Simulation summary

| Compound | Symmetry | Case | Method | Remark | Result |
|---|---|---|---|---|---|
| bare Si(111)-2×2 with adatoms | - | band of the bend of SiH bonded to three Si (2 modes per cell) at the reacting site after the step AsH3(g) → AsH2* + H* (at an adatom and the nearest rest atom (bare Si and bare Si)), cell covering 1.5 square nanometres | DFT-PBEsol | the product may have lower forms | harmonic wavenumber (intensity-weighted mean) 592 cm-1 |
| bare Cu2O(111) | - | etch step *Cu + *OH + HCl(g) → *Cu-Cl + H2O(g) (HCl turning OH into H2O; once the site has reacted with 1 HCl), 1.24 nm² cell | HSE06-D3(BJ)//r²SCAN+rVV10 | other bonds change too; the saddle covers only a later part of the step; the surface is metastable, as it has a lower form | computed gap of the thin slab with its surface states (at the transition state) 2.00 eV |
| reaction Mo(CH2CHCH2)Cp(CO)2* → Mo(cyclo[CCHCHCHCH])(CH2CHCH2)(CO)2* + H* on Mo(321) precovered with 1.8 (Cp) per nm² | - | 1.67 nm² of surface per periodic cell | harmonic transition-state theory on r²SCAN+rVV10//rev-vdW-DF2 | the same calculation in rev-vdW-DF2 missed its lab check on clean surfaces' barriers; an adsorbate's ring lies on the surface, and has nearly left its metal; it may split as it lands; may be too fast, as any rise to the separated fragments isn't counted | log10 of the forward rate constant in s⁻¹ (200 °C) 4.3; log10 of the forward rate constant in s⁻¹ (300 °C) 5.9; log10 of the forward rate constant in s⁻¹ (400 °C) 7.0 |
| (001)-oriented monoclinic HfO$_{2}$ after surface hydroxylation (7.6 × 10¹⁴ OH/cm² in bridging sites) | - | surface O atom (bonded to H and 2 Hf, and to Hf of the adsorbate; 0.2 Å above the adsorbate-free surface's top heavy atom) beside the adsorbed product of the step O-HfCl3* + H2O → O-HfCl2(OH)* + HCl (earlier: HfCl4 binds at O-H and loses Cl as HCl), surface concentration Γ = 0.95 nm⁻² | r²SCAN+rVV10 | the product may have lower forms | bond length O-H 0.97 Å; shortest bond length O-Hf 2.20 Å; longest bond length O-Hf 2.46 Å; bond length O-Hf (to the adsorbate) 2.14 Å |
| rock salt MgO | - | technetium at the magnesium position ($\mathrm{Tc_{Mg}}$), charge +2, spin 3/2, about Oh symmetry, nucleus: Tc with 6 O at 2.02 Å, part of the defect and with the most spin | r²SCAN on HSE06 geometries | transition-metal guests' couplings missed their lab check; the orbital term is left out, and may be large | isotropic ⁹⁹Tc hyperfine coupling a -336 MHz; axial ⁹⁹Tc hyperfine coupling b (A∥ = a + 2b) 0.00 MHz |
| complexation reaction [As(H$_{2}$PO$_{4}$)(OH)$_{2}$] + H$_{3}$PO$_{4}$ ⇌ [As(H$_{2}$PO$_{4}$)$_{2}$(OH)] + H$_{2}$O in aqueous medium | - | ligand, in any protonation state: phosphate | DLPNO-CCSD(T)/CBS//B3LYP-D4 plus ωB97M-V/SMD solvation with no outer waters | not checked against measurements, and ωB97M-V/SMD's mean absolute error on binding constants is 9.3 log units | log10 of the equilibrium constant at 25 °C -0.1 |
| Al$_{3}$Sc intermetallic | Pm-3m, no. 221 | L1₂ structure, shear on (001) along [100], all other stresses relaxed | DFT-r2SCAN | - | strain normal to the plane (at 1.4% shear strain) 0.0 %; strain normal to the plane (at 3.5% shear strain) 0.1 %; strain normal to the plane (at 7% shear strain) 0.5 %; strain normal to the plane (at 10.5% shear strain) 1.3 %; strain normal to the plane (at 14% shear strain) 2.6 %; strain normal to the plane (at 17.5% shear strain) 3.6 % |
| gold diffusion in bulk face-centered cubic rhodium | - | - | DFT-r2SCAN | this method missed its lab check | activation energy including any defect formation 3.44 eV |